Simulation summary

Ti_W at the (114)[1-10] symmetric tilt grain boundary in C11b WSi2, 0.82 nm² per solute atom; PBEsol (remark: not checked against measurements); segregation energy from a substitutional site in bulk WSi2 (negative if bound) (most stable site): -0.63 eV